Formula  System  Theory  Remark  Mo 3d5/2 core-electron binding energy (CEBE) from E_F on a scale anchored to one measured line [eV]  XPS chemical shift of Mo 3d5/2 from the substrate component [eV]  Mo 3d5/2 CLS in the initial-state approximation, relative to the substrate peak [eV]  Screening component of the substrate-referenced molybdenum 3d5/2 binding-energy shift [eV]
bare Mo(110)  surface Mo atom (bonded to 10 Mo, and to Al of the adsorbate; level with the adsorbate-free surface's top heavy atom) beside reacted AlMe2Cl (split into C2H6Al (on Mo) and Cl (on Mo)), coverage 0.89 per nm²  r2SCAN ΔSCF on r2SCAN+rVV10 geometries  its lab check passed, but had no case like this; other products may be lower  227.61  -0.29  -0.22  -0.07